At the transition-state theory on HSE06-D3(BJ)//r²SCAN+rVV10 level, the ligand transfer F* + TiCl4 → Cl* + TiFCl3, which hands Cl to a top Sc atom (originally bonded to 5 F) on ScF₃(100) surface at its five-coordinated site (periodic surface cell, 1.62 nm² in area) (remark: r2SCAN+rVV10 missed its lab check on barriers; a higher saddle may lie on the way; a lower path may exist; the products lie above the transition state) shows a base-10 logarithm of the forward rate constant in s⁻¹ at 150 °C, with the adsorbed state as the initial state of 4.7, a base-10 logarithm of the forward rate constant in s⁻¹ at 250 °C, with the adsorbed state as the initial state of 6.4 and a base-10 logarithm of the forward rate constant in s⁻¹ at 350 °C, with the adsorbed state as the initial state of 7.5.